Computed values

an As vacancy near the interface of pseudomorphic Al0.25Ga0.75As on GaAs(001), 3.5 Å into the GaAs from interface 1, at a site bonded to 4 Ga | TASK (remark: one site in one model; the defect moves or rebonds away from this site; not converged with the cell's size; the same calculation in HSE06 missed its lab check) | spacing of the (q/q−1) and (q+1/q) charge transition levels, U_eff = ε(q/q−1) − ε(q+1/q), at q = -1 0.42 eV | spacing of the (q/q−1) and (q+1/q) charge transition levels, U_eff = ε(q/q−1) − ε(q+1/q), at q = -2 -0.42 eV
an O vacancy near the interface of amorphous Al2O3 on monolayer WSe2, 5.8 Å into the amorphous Al2O3 from interface 1, at a site bonded to 4 Al | r2SCAN+rVV10 (remark: one site in one model; an unsure charge correction; a lower structure may be missing; the same calculation in HSE06 missed its lab check) | spacing of the (q/q−1) and (q+1/q) charge transition levels, U_eff = ε(q/q−1) − ε(q+1/q), at q = +1 -1.19 eV
low-density amorphous InGaZnO<sub>4</sub> (mass density 5.24 g/cm³) containing an O_i defect, at a site where it rests at charge 0 as a peroxide ion, with O bonded to Ga at 1.93 Å, Zn at 2.25 Å, In at 2.48 Å, and O bonded to Zn at 2.11 Å, In at 2.15 Å, Zn at 2.38 Å | HSE06 (remark: a learned potential made the glass; not checked against measurements, and a related check on crystals missed; a single hole may be bound too weakly; one site in one model; includes a lasting rearrangement of the glass; a lower form of another sort isn't counted) | effective Hubbard correlation energy U of the defect -0.92 eV
H interstitial near the Ge(001) interface with SiO<sub>2</sub>, 2.4 Å into the amorphous SiO2 from interface 2, bonded to 1 O at charge +1, bonded to 1 H at charge -1 | HSE06 (remark: one site in one model; the defect moves or rebonds away from this site; its depth differs with its charge; this method missed its lab check) | spacing of the (q/q−1) and (q+1/q) charge transition levels, U_eff = ε(q/q−1) − ε(q+1/q), at q = 0 -1.07 eV
interstitial C near the interface between nitrided SiO<sub>2</sub> and the polar faces of 4H-SiC, 1.8 Å into the amorphous SiO2 from interface 1, the Si face, (0001), of 4H-SiC against nitrided SiO2, bonded to 1 C + 1 H at charge +2, bonded to 1 C + 2 Si at charge -2 | r2SCAN (remark: one site in one model; its rebonding leaves an atom further out short of a bond; the defect moves or rebonds away from this site; not converged with the cell's size; the same calculation in HSE06 missed its lab check) | spacing of the (q/q−1) and (q+1/q) charge transition levels, U_eff = ε(q/q−1) − ε(q+1/q), at q = +1 -0.19 eV
interstitial H near the interface of GeO2 on Ge(111), 2.2 Å into the amorphous GeO2 from interface 1, bonded to 1 O at charge +1, bonded to 1 O at charge -1 | HSE06 (remark: one site in one model; includes a wider rearrangement of the stack; the H stays a proton, with its electrons on the stack's own atoms; this method missed its lab check) | spacing of the (q/q−1) and (q+1/q) charge transition levels, U_eff = ε(q/q−1) − ε(q+1/q), at q = 0 -0.30 eV
O vacancy close to the GaAs(110)/HfO<sub>2</sub> interface, 2.0 Å into the amorphous HfO2 from interface 1, the upper (110) face of GaAs against HfO2, at a site bonded to 3 Hf | r2SCAN (remark: one site in one model; a lower structure may be missing; the same calculation in HSE06 missed its lab check) | spacing of the (q/q−1) and (q+1/q) charge transition levels, U_eff = ε(q/q−1) − ε(q+1/q), at q = +1 0.29 eV
O vacancy near the interfaces of ZrO<sub>2</sub> over SiO<sub>2</sub> on Si(001), 1.7 Å into the amorphous SiO2 from interface 3, the second interface of SiO2 with ZrO2, at a site bonded to 2 Si | HISS (remark: one site in one model; includes a wider rearrangement of the stack; not converged with the cell's size; the same calculation in HSE06 missed its lab check) | spacing of the (q/q−1) and (q+1/q) charge transition levels, U_eff = ε(q/q−1) − ε(q+1/q), at q = +1 -2.05 eV
K interstitial near the Si(001) interface with Si<sub>4</sub>O<sub>5</sub>N<sub>2</sub>, 0.3 Å into the Si from interface 2, bonded to 1 H + 2 N + 6 O at charge +1, bonded to 1 H + 2 N + 2 O + 2 Si at charge -1 | TASK (remark: one site in one model; includes a wider rearrangement of the stack; its depth differs with its charge; the same calculation in HSE06 missed its lab check) | spacing of the (q/q−1) and (q+1/q) charge transition levels, U_eff = ε(q/q−1) − ε(q+1/q), at q = 0 -2.26 eV
H_i near the o-HfO<sub>2</sub>(100)/a-Al<sub>2</sub>O<sub>3</sub> interface, 3.5 Å into the amorphous Al2O3 from interface 1, bonded to 1 O at charge +1, bonded to 2 Al at charge -1 | r2SCAN (remark: one site in one model; its depth differs with its charge; the same calculation in HSE06 missed its lab check) | spacing of the (q/q−1) and (q+1/q) charge transition levels, U_eff = ε(q/q−1) − ε(q+1/q), at q = 0 -2.99 eV
near-interface H_i at the GaN(0001)/pseudomorphic Al<sub>0.5</sub>Ga<sub>0.5</sub>N interface, 2.4 Å into the Al0.5Ga0.5N from interface 1, the Ga face, (0001), of GaN against Al0.5Ga0.5N, bonded to 1 N at charge +1, bonded to 1 Al + 2 Ga at charge -1 | HSE06 (remark: one site in one model; this method missed its lab check) | spacing of the (q/q−1) and (q+1/q) charge transition levels, U_eff = ε(q/q−1) − ε(q+1/q), at q = 0 -1.70 eV
a Si vacancy near the interface of SiO2 on relaxed Si0.5Ge0.5(001), 8.9 Å into the Si0.5Ge0.5 from interface 2, at a site bonded to 2 Ge + 2 Si | TASK (remark: one site in one model; a nearby site is lower; a lower state of another sort isn't counted; not converged with the cell's size; the same calculation in HSE06 missed its lab check) | spacing of the (q/q−1) and (q+1/q) charge transition levels, U_eff = ε(q/q−1) − ε(q+1/q), at q = -2 0.82 eV
interstitial H near the interface of Si3N4 on Si(111), 1.3 Å into the amorphous Si3N4 from interface 2, bonded to 1 N at charge +1, bonded to 1 N at charge -1 | TASK (remark: one site in one model; its rebonding leaves an atom further out short of a bond; the H stays a proton, with its electrons on the stack's own atoms; not converged with the cell's size; the same calculation in HSE06 missed its lab check) | spacing of the (q/q−1) and (q+1/q) charge transition levels, U_eff = ε(q/q−1) − ε(q+1/q), at q = 0 0.11 eV
O-vacancy defect near the interface between HfSiO<sub>4</sub> and Si(001), 7.4 Å into the amorphous HfSiO4 from interface 2, the lower (001) face of Si against HfSiO4, at a site bonded to 1 Hf + 1 Si | HSE06 (remark: one site in one model; not converged with the cell's size; a lower structure may be missing; this method missed its lab check) | spacing of the (q/q−1) and (q+1/q) charge transition levels, U_eff = ε(q/q−1) − ε(q+1/q), at q = +1 -0.50 eV
interstitial oxygen near the interface between amorphous HfO<sub>2</sub> and the underlying amorphous InGa<sub>3</sub>Zn<sub>2</sub>O<sub>8</sub>, 0.1 Å into the amorphous HfO2 from interface 2, bonded to 1 Hf + 2 O at charge +2, bonded to 2 Hf + 1 In at charge -2 | HSE06 (remark: one site in one model; this method missed its lab check) | spacing of the (q/q−1) and (q+1/q) charge transition levels, U_eff = ε(q/q−1) − ε(q+1/q), at q = +1 0.07 eV | spacing of the (q/q−1) and (q+1/q) charge transition levels, U_eff = ε(q/q−1) − ε(q+1/q), at q = 0 1.59 eV
interstitial O near the interface of Hf<sub>0.5</sub>Zr<sub>0.5</sub>O<sub>2</sub>/SiO<sub>2</sub> on Si(001), 0.1 Å into the Si from interface 4, the lower (001) face of Si against SiO2, bonded to 2 Si at charge 0, bonded to 2 Si at charge -2 | r2SCAN (remark: one site in one model; the defect moves or rebonds away from this site; not converged with the cell's size; its depth differs with its charge; the same calculation in HSE06 missed its lab check) | spacing of the (q/q−1) and (q+1/q) charge transition levels, U_eff = ε(q/q−1) − ε(q+1/q), at q = -1 -0.16 eV
interstitial nitrogen near the interface between amorphous SiO<sub>2</sub> and the underlying amorphous InGaZnO<sub>4</sub>, 1.8 Å into the amorphous InGaZnO4 from interface 2, bonded to 1 Ga + 2 O at charge +3, bonded to 1 In + 1 O + 1 Si + 1 Zn at charge -1 | HISS (remark: one site in one model; not converged with the cell's size; the same calculation in HSE06 missed its lab check) | spacing of the (q/q−1) and (q+1/q) charge transition levels, U_eff = ε(q/q−1) − ε(q+1/q), at q = +2 0.70 eV | spacing of the (q/q−1) and (q+1/q) charge transition levels, U_eff = ε(q/q−1) − ε(q+1/q), at q = +1 0.19 eV
nitrogen substituting for oxygen in amorphous indium zinc oxide with In:Zn = 1:2, at an O site originally bonded to Zn at 1.94 Å, In at 2.17 Å, In at 2.17 Å, Zn at 2.32 Å | r2SCAN (remark: a learned potential made the glass; not checked against measurements, and a related check on crystals missed; a single hole may be bound too weakly; one site in one model; includes a lasting rearrangement of the glass) | effective Hubbard correlation energy U of the defect 0.67 eV
interstitial indium near the interface between amorphous Al<sub>2</sub>O<sub>3</sub> and the underlying amorphous InGa<sub>3</sub>Zn<sub>2</sub>O<sub>8</sub>, 4.9 Å into the amorphous Al2O3 from interface 2, bonded to 5 O at charge +3, bonded to 2 O at charge +1 | TASK (remark: one site in one model; includes a wider rearrangement of the stack; the defect moves or rebonds away from this site; the same calculation in HSE06 missed its lab check) | spacing of the (q/q−1) and (q+1/q) charge transition levels, U_eff = ε(q/q−1) − ε(q+1/q), at q = +2 0.20 eV
O_i near the o-Hf<sub>0.5</sub>Zr<sub>0.5</sub>O<sub>2</sub>(100)/a-SiO<sub>2</sub> interface, 0.2 Å into the orthorhombic Hf0.5Zr0.5O2 from interface 1, bonded to 1 Hf + 2 Zr at charge +1, bonded to 1 Hf + 2 Zr at charge -2 | r2SCAN (remark: one site in one model; the defect moves or rebonds away from this site; the same calculation in HSE06 missed its lab check) | spacing of the (q/q−1) and (q+1/q) charge transition levels, U_eff = ε(q/q−1) − ε(q+1/q), at q = 0 0.79 eV | spacing of the (q/q−1) and (q+1/q) charge transition levels, U_eff = ε(q/q−1) − ε(q+1/q), at q = -1 -1.25 eV
interstitial H near the interface of pseudomorphic In0.5Ga0.5P on GaAs(001), 7.1 Å into the GaAs from interface 1, bonded to 1 As + 1 Ga at charge +1, bonded to 1 Ga at charge -1 | HISS (remark: one site in one model; the same calculation in HSE06 missed its lab check) | spacing of the (q/q−1) and (q+1/q) charge transition levels, U_eff = ε(q/q−1) − ε(q+1/q), at q = 0 -0.80 eV
O_i near the a-Al<sub>2</sub>O<sub>3</sub>/bixbyite In<sub>2</sub>O<sub>3</sub>(001) interface, 0.0 Å into the amorphous Al2O3 from interface 2, bonded to 1 Al + 1 In + 1 O at charge +2, bonded to 4 In at charge -2 | HISS (remark: one site in one model; the defect moves or rebonds away from this site; its depth differs with its charge; the same calculation in HSE06 missed its lab check) | spacing of the (q/q−1) and (q+1/q) charge transition levels, U_eff = ε(q/q−1) − ε(q+1/q), at q = 0 2.30 eV | spacing of the (q/q−1) and (q+1/q) charge transition levels, U_eff = ε(q/q−1) − ε(q+1/q), at q = -1 -1.15 eV
N_O centre near the interface of Al<sub>2</sub>O<sub>3</sub>-capped GaN(0001), 1.8 Å into the amorphous Al2O3 from interface 2, the N face, (000-1), of GaN against Al2O3, at a site bonded to 3 Al | r2SCAN (remark: one site in one model; includes a wider rearrangement of the stack; the same calculation in HSE06 missed its lab check) | spacing of the (q/q−1) and (q+1/q) charge transition levels, U_eff = ε(q/q−1) − ε(q+1/q), at q = +1 -0.17 eV
an O vacancy near the interface of SiO2 on the polar faces of Al0.25Ga0.75N, 4.1 Å into the amorphous SiO2 from interface 2, the N face, (000-1), of Al0.25Ga0.75N against SiO2, at a site bonded to 2 Si | TASK (remark: one site in one model; the same calculation in HSE06 missed its lab check) | spacing of the (q/q−1) and (q+1/q) charge transition levels, U_eff = ε(q/q−1) − ε(q+1/q), at q = +1 -0.32 eV